formula; space group; system; method; remark; result; measured
InScSr2S5; Cmc21; hole transport; HSE06 + SOC; -; "Seebeck coefficient α for a doping density of 1e+18/cm³ at 300 K 496 μV K⁻¹; Seebeck coefficient α for a doping density of 1e+19/cm³ at 300 K 302 μV K⁻¹; Seebeck coefficient α for a doping density of 1e+20/cm³ at 300 K 139 μV K⁻¹; Seebeck coefficient α for a doping density of 1e+21/cm³ at 300 K 52 μV K⁻¹"; -
Al5As3S3; Pmm2; -; r²SCAN; signs depend on the cell's orientation; "second-order nonlinear coefficient d31 13.0 pm/V; second-order nonlinear coefficient d32 -12.6 pm/V; second-order nonlinear coefficient d33 4.25 pm/V"; -
monoclinic Na2CO3; -; CB electrons; HSE06 + SOC; -; "Seebeck coefficient α for a doping density of 1e+18/cm³ at 900 K -574 μV K⁻¹; Seebeck coefficient α for a doping density of 1e+19/cm³ at 900 K -376 μV K⁻¹; Seebeck coefficient α for a doping density of 1e+20/cm³ at 900 K -188 μV K⁻¹"; -
InTeI; P21/c; at 300 K; r²SCAN+rVV10; -; "lattice thermal conductivity (kL) 0.67 W/(m·K); lattice thermal conductivity κ_pure of isotopically pure material 0.67 W/(m·K); lattice thermal conductivity of a polycrystal with 100 nm grains 0.57 W/(m·K); thermal diffusivity of the lattice 0.64 mm²/s; volumetric specific heat at constant volume 1.04 MJ/(m³ K); specific-heat-weighted anharmonic phonon linewidth in percent of frequency 2.5"; -
NaYGeO4; Pnma; -; r²SCAN; -; "first moment of the normalized sodium partial phonon density of states 202 cm^-1; first moment of the normalized yttrium partial phonon density of states 191 cm^-1; first moment of the normalized germanium partial phonon density of states 298 cm^-1; first moment of the normalized oxygen partial phonon density of states 440 cm^-1"; -
PtCaP; Pmc21; CB electrons; HSE06 + SOC; -; "Seebeck coefficient α for a doping density of 1e+18/cm³ at 900 K -28 μV K⁻¹; Seebeck coefficient α for a doping density of 1e+19/cm³ at 900 K -37 μV K⁻¹; Seebeck coefficient α for a doping density of 1e+20/cm³ at 900 K -105 μV K⁻¹; Seebeck coefficient α for a doping density of 1e+21/cm³ at 900 K -89 μV K⁻¹"; -
TeSe5; C2; -; r²SCAN+rVV10; -; "nearest-neighbour Se–Se distance 2.38 Å; nearest-neighbour bond length d(Te–Se) 2.61 Å"; -
Al4GeO8; C2/m; at 300 K; r²SCAN; -; "50% quantile of the κL-weighted phonon frequency distribution for a 100 nm grain size 191 cm^-1; 90% quantile of the κL-weighted phonon frequency distribution for a 100 nm grain size 375 cm^-1"; -
2H-WS2; -; at 300 K; r²SCAN+rVV10; -; "lattice thermal conductivity (kL) 140 W/(m·K); lattice thermal conductivity κ_pure of isotopically pure material 190 W/(m·K); lattice thermal conductivity of a polycrystal with 100 nm grains 32 W/(m·K); thermal diffusivity of the lattice 70 mm²/s; volumetric specific heat at constant volume 1.93 MJ/(m³ K); specific-heat-weighted anharmonic phonon linewidth in percent of frequency 0.13"; thermal conductivity 53 W/(m K) (bilayer)
CrVO4-type TiPO4; Cmcm; -; r²SCAN+U; -; "root-mean-square displacement of titanium atoms along a at 298 K 0.067 Å; rms displacement u_rms of Ti along [010] at T = 298 K 0.067 Å; rms thermal displacement of Ti atoms parallel to c at 298 K 0.066 Å; root-mean-square displacement of phosphorus atoms along a at 298 K 0.057 Å; rms displacement u_rms of P along [010] at T = 298 K 0.060 Å; rms thermal displacement of P atoms parallel to c at 298 K 0.068 Å"; -
VInO4; Cmcm; -; r²SCAN; -; "mean on-site force constant Φii of In 247 N/m; mean on-site force constant Φii of V 798 N/m; mean on-site force constant Φii of O 250 N/m"; -
Sc2Ba3O5Se; P4/mmm; hole transport; HSE06 + SOC; -; "Seebeck coefficient α for a doping density of 1e+18/cm³ at 900 K 688 μV K⁻¹; Seebeck coefficient α for a doping density of 1e+19/cm³ at 900 K 490 μV K⁻¹; Seebeck coefficient α for a doping density of 1e+20/cm³ at 900 K 298 μV K⁻¹; Seebeck coefficient α for a doping density of 1e+21/cm³ at 900 K 143 μV K⁻¹"; -